{"compound": "CsNiW2O8", "space_group": "P-3m1", "method": "PBE+U", "magnetization M [μB per atom]": 0.1}